When a shorted FeCAP made of (111)-oriented Pca21 ZrO2 and Ru(0001) electrodes (6 cation planes thick, hcp Ru strained to fit the film, abrupt single-domain model, polarization counted from cubic fluorite, with 1/2 N added for each outermost cation at its top interface, polarized toward the top interface) is calculated with LDA on r2SCAN+rVV10 geometries (remark: not checked against measurements), the shift of the top interface's electron barrier from the stoichiometric interface's is 0.18 eV. We ran optB88-vdW//rev-vdW-DF2 on the reaction CuI* + Al* → AlI* + Cu* on Cu(111) (remark: the same calculation in rev-vdW-DF2 missed its lab check; the saddle is only one stage's, and another may be higher; a lower minimum lies just before the saddle; DFT didn't follow the whole path; the top lies below the separated reactants or products) and found that its activation barrier from the separately adsorbed reactants is -0.15 eV.